Ti3CN2 in Cmmm, #65
functional: PET-MAD-S 1.6 (machine-learned potential)
G_H: 168.0 GPa
isotropic Young's modulus in the Voigt–Reuss–Hill (VRH) scheme: 412.4 GPa
Poisson's ratio (Hill): 0.228
aggregate compressional wave velocity V_P: 9.569 km s⁻¹
v_t (polycrystal): 5.683 km s⁻¹
θ_D^el: 876.4 K

hafnium titanium selenide Hf2TiSe6 in C2/m, #12
functional: PBE+D3(BJ)
formation energy per atom: -1.25 eV per atom

SiGe in Pmma, neutral Si vacancy, under -1.2% of biaxial strain in the (100) plane ({110} on the underlying cubic axes), 32-atom cell, Si-rich
functional: LDA
remark: doubtful: it includes the strain energy of another functional's geometry
ΔE_f: 3.63 eV

Li2N2S3O3 in C2, #5
functional: LDA
remark: doubtful: the gap is so narrow that the bands may be inverted
effective mass of electrons: 1.15 m_e

SbP, neutral Sb vacancy in a sheet, under +4.5% of biaxial strain in its plane, 32-atom cell
functional: PBEsol
calculated widest DOS gap near the Fermi level E_F: 0.269 eV
calculated energy gap between occupied and unoccupied states: 0.000 eV

Ga2TeSe, sheet
functional: PET-OMAD-S+D3(BJ) (machine-learned potential)
remark: doubtful: the cell and its end members may not have kept one structure
mixing enthalpy ΔH_mix with respect to GaSe and GaTe in the same 2D structure: 7.879 meV per atom

molybdenum tungsten iron germanide MoW2Fe3Ge2 in Pmmm, #47
functional: PBE
net magnetization: 0.81 μB per atom

hexagonal tungsten carbide, Cl_C defect, sublattice concentration 1/18
functional: PBEsol
N(E) within ~0.4 eV of E_F: 0.137 states/eV per atom